formula & symmetry & theory & result \\
\hline
melilite-type Ca2BeSi2O7 & - & G0W0 with the Bethe-Salpeter equation (from r2SCAN) & G0W0-BSE energy of the first direct exciton 7.78 eV; theoretical exciton binding energy E_b accounted for in the optical band gap 0.82 eV \\
manganese iron zinc carbide Mn2FeZnC & #123 & r²SCAN & largest site-resolved magnetic moment 2.96 μ_B; magnetization 0.00 T; modulus of the electron spin polarization P(E_F) 0.0 %; energy advantage of parallel spin alignment over the best alternative arrangement -17 meV per magnetic atom \\